Simulation summary

Q: What does DFT (r2SCAN) give for a neutral missing K atom (V_K) in K2B4O5(OH)4·H2O (#2) (in the potassium-rich limit)?
A: The formation energy is 5.78 eV.